First-principles data

When a (100) slab of Sn2ZnBeAs4 in I-4, no. 82 (thickness t = 14.3 Å) is calculated with vdW-DF3-opt2, the ionisation energy is 5.04 eV. We ran PBEsol on a (001) slab of CrBaO4 in Cmcm, no. 63 (thickness t = 7.9 Å) and found that its ionisation energy is 6.94 eV. We ran r2SCAN on a (100) slab of SrLi2GeS4 in I-42m, no. 121 (thickness t = 6.5 Å) and found that its ionisation energy is 6.87 eV. When a sheet of In2Ga2Se5Te in Cm (1 layer) is calculated with PBEsol+D3 (remark: doubtful), the ionisation energy is 5.54 eV. We ran r2SCAN+SOC on a (100) slab of InBaP in Pnma, no. 62 (thickness t = 3.8 Å) and found that its ionisation energy is 3.16 eV. We ran HSEsol on a thin film exposing the (11-20) face of HgCd2MgTe4 (t ≈ 9 Å, outermost Te atoms replaced with S) and found that its ionisation energy is 5.95 eV. When a (110) slab of Cs5F4Cl in C2/m, no. 12 (thickness t = 8.1 Å) is calculated with EV93, the ionisation energy is 4.80 eV. We ran revTPSS on a (001) slab of NaO4I in C2/c, no. 15 (thickness t = 5.9 Å) and found that its ionisation energy is 8.29 eV. We ran PBEsol on a (100) slab of GaIn2P2As in I-4m2, no. 119 (thickness t = 8.2 Å) and found that its ionisation energy is 5.02 eV. When a thin film exposing the (001) face of BiAuO2 (slab thickness of about 12 Å, indexed in the ordered cell, Bi atoms nearest the surface replaced with Y) is calculated with HSE06, the ionisation energy is 4.91 eV. We ran HSE06 on a (010) film of MgTe (about 14 Å thick, with Se for the outermost Te) and found that its ionisation energy is 6.13 eV. We ran PBEsol on a (11-20) slab of InCdRbCl6 in P312, no. 149 (thickness t = 10.0 Å) and found that its ionisation energy is 7.37 eV. We ran BEEF-vdW on a thin film exposing the (11-20) face of AlGa3PSb3 (slab thickness of about 8 Å, indexed in the ordered cell, Sb atoms nearest the surface replaced with As) and found that its ionisation energy is 5.36 eV. We ran vdW-DF-C09 on a two-dimensional crystal of Zr3Hf2S7Se3 and found that its ionisation energy is 6.12 eV. When a thin film exposing the (001) face of CoBa2N2 (slab thickness of about 13 Å, indexed in the ordered cell, N atoms nearest the surface replaced with C) is calculated with LDA, the ionisation energy is 2.59 eV. When the (010) surface of MgZn4O5 in Immm (6.4 Å film) is calculated with LDA (remark: doubtful: the cell isn't fully relaxed), the ionisation energy is 5.22 eV. We ran HISS on a sheet of VOF3 in P21/c (1 layer) and found that its ionisation energy is 12.09 eV. When a (11-20) slab of TlAcSe2 in R-3m, no. 166 (thickness t = 6.8 Å) is calculated with r2SCAN, the ionisation energy is 4.01 eV. When the (11-20) surface of CaZn2Bi2 in P-3m1 (9.1 Å film) is calculated with r2SCAN, the ionisation energy is 3.94 eV. We ran PBEsol on the (11-20) surface of MoZnInF6 in P312 (11.0 Å film) and found that its ionisation energy is 4.72 eV. We ran LDA on the (11-20) surface of SrHfP2 in R3m (5.7 Å film) and found that its ionisation energy is 3.54 eV. We ran r2SCAN on a (10-10) slab of BaO in P63/mmc, no. 194 (thickness t = 7.8 Å) and found that its ionisation energy is 2.91 eV. In the lab, BaO (Fm-3m) shows an ionisation energy of 5 eV (photoemission threshold). When a (100) slab of InAgGeO4 in I-4, no. 82 (thickness t = 13.5 Å) is calculated with HSE06, the ionisation energy is 8.16 eV. We ran PBEsol on a (010) slab of Al2Ga2NP3 in Cm, no. 8 (thickness t = 7.3 Å) and found that its ionisation energy is 5.59 eV.